Calculated properties

[DFT-LDA] wurtzite AlN with Be on 16.7% of the cation sites and Ti on 16.7% of the cation sites, stress-free, one quasi-random Al32Be8Ti8N48 cell, single domain (remark: the same calculation in r2SCAN+rVV10 missed its lab check): piezoelectric constant d33 = 17.2 pm/V, piezoelectric constant d31 = -5.8 pm/V, piezoelectric constant d15 = -1.6 pm/V, piezoelectric constant d33,f of a clamped film (along c) = 10.90 pm/V
[DFT (PBEsol)] polar orthorhombic (Pca21) HfO2 with Al on 3.12% of the cation sites and V on 3.12% of the cation sites, stress-free, one quasi-random Hf30AlVO64 cell, single domain, axis 1 the long one and 3 along the polarization as counted from fluorite (remark: not checked against measurements): piezoelectric constant d33 = -1.6 pm/V, piezoelectric constant d31 = -7.1 pm/V, piezoelectric constant d32 = -1.6 pm/V, piezoelectric constant d15 = -6.0 pm/V, piezoelectric constant d24 = 10.5 pm/V, piezoelectric constant d33,f of a clamped film (along c) = -3.99 pm/V
[r2SCAN meta-GGA] Mg,Nb-codoped polar orthorhombic ZrO2 (Pca2₁) with 3.12% Mg and 6.25% Nb on the cation sites, stress-free, one Zr29Nb2MgO64 SQS, monodomain, 1 = long axis, 3 = polarization direction with fluorite as the nonpolar reference (remark: not checked against measurements): piezoelectric constant d33 = -1.9 pm/V, piezoelectric constant d31 = -5.5 pm/V, piezoelectric constant d32 = -3.0 pm/V, piezoelectric constant d15 = -4.6 pm/V, piezoelectric constant d24 = 9.3 pm/V, piezoelectric constant d33,f of a clamped film (along c) = -4.22 pm/V
[r2SCAN meta-GGA] wurtzite ZnO with Na on 8.33% of the cation sites and In on 8.33% of the cation sites, stress-free, one quasi-random Zn40Na4In4O48 cell, single domain (remark: the same calculation in r2SCAN+rVV10 missed its lab check): piezoelectric constant d33 = 16.7 pm/V, piezoelectric constant d31 = -7.7 pm/V, piezoelectric constant d15 = -13.8 pm/V, piezoelectric constant d33,f of a clamped film (along c) = 7.82 pm/V
[DFT-LDA] Ti-alloyed polar Pca2₁ Hf0.5Zr0.5O2 with Ti on 6.25% of cation sites, stress-free, one Hf15Zr15Ti2O64 SQS, monodomain, 1 = long axis, 3 = polarization direction with fluorite as the nonpolar reference (remark: not checked against measurements): piezoelectric constant d33 = -2.9 pm/V, piezoelectric constant d31 = -2.2 pm/V, piezoelectric constant d32 = -2.4 pm/V, piezoelectric constant d15 = -3.0 pm/V, piezoelectric constant d24 = 9.0 pm/V, piezoelectric constant d33,f of a clamped film (along c) = -4.41 pm/V
[r²SCAN+rVV10] ZnO (wurtzite), Cd content 25% of cation sites, fully relaxed, single Zn36Cd12O48 SQS, single domain (remark: this method missed its lab check): piezoelectric constant d33 = 19.0 pm/V, piezoelectric constant d31 = -9.1 pm/V, piezoelectric constant d15 = -18.2 pm/V, piezoelectric constant d33,f of a clamped film (along c) = 7.90 pm/V
[DFT (PBEsol)] wz-Al0.75Sc0.25N:Ca,Zr with 4.17% Ca and 4.17% Zr as percentages of all cation sites, fully relaxed, single Al32Sc12Zr2Ca2N48 SQS, single domain (remark: the same calculation in r2SCAN+rVV10 missed its lab check): piezoelectric constant d33 = 23.2 pm/V, piezoelectric constant d31 = -8.7 pm/V, piezoelectric constant d15 = -3.4 pm/V, piezoelectric constant d33,f of a clamped film (along c) = 12.22 pm/V
[r2SCAN meta-GGA] wurtzite ZnO in which Li replaces 8.33% of the cations and 4.17% of the O sites are left vacant for charge compensation, fully relaxed, single Zn44Li4O46 SQS, single domain (remark: the same calculation in r2SCAN+rVV10 missed its lab check): piezoelectric constant d33 = 12.9 pm/V, piezoelectric constant d31 = -6.2 pm/V, piezoelectric constant d15 = -13.6 pm/V, piezoelectric constant d33,f of a clamped film (along c) = 6.68 pm/V